At the DFT-r2SCAN level, Ni2Au2In (P4/mbm) shows a quadrupole coupling size (In) of 417 MHz and a highest NQR line (In) of 69.5 MHz. According to r2SCAN+rVV10, BaSr2MgI8 (P2/m) has a quadrupole coupling size (Sr) of 6.76 MHz, a highest NQR line (Sr) of 1.10 MHz, a field gradient Vzz (Mg) of 0.59 ×10²¹ V/m², a field gradient's asymmetry (Mg) of 0.17, a quadrupole coupling size (Mg) of 2.82 MHz and a highest NQR line (Mg) of 0.841 MHz.